SiH3 adsorbed on the Ru(10-15) surface precovered with 8.9 × 10^14 O atoms/cm², periodic surface cell of 1.35 square nanometres; RPBE//rev-vdW-DF2 (remark: the same calculation in rev-vdW-DF2 missed its lab check on clean surfaces; the layer rearranges into a higher form than its reference, and a lower one may exist; the search may have missed a lower arrangement of the layer); formation energy (against SiH4(g) and H2(g)) -0.93 eV
NH2NH adsorbed on Mo(321) precovered with 2.7 CH2CHCH2 per nm², 1.11 nm² cell; RPBE//rev-vdW-DF2 (remark: the same calculation in rev-vdW-DF2 missed its lab check on clean surfaces); formation energy (against NH3(g) and H2(g)) 1.54 eV; change in adsorption energy from the clean surface (positive if weaker) 1.01 eV
C2H5 adsorbed on the Ir(111) surface precovered with 11.6 × 10^14 F atoms/cm², periodic surface cell of 1.03 square nanometres; rev-vdW-DF2 (remark: this method missed its lab check on clean surfaces); formation energy (against CH4(g) and H2(g)) 0.16 eV; change in adsorption energy from the clean surface (positive if weaker) -0.62 eV
amorphous indium zinc oxide (1:5 In:Zn) with one O replaced by Cl, O site with O–In bonds of 2.04, 2.08 and 2.13 Å before defect formation, εF at the CBM, μ = ½E(Cl2) and ½E(O2); DFT-r2SCAN (remark: a learned potential made the glass; not checked against measurements; one site in one model); formation energy (charge +1) 0.70 eV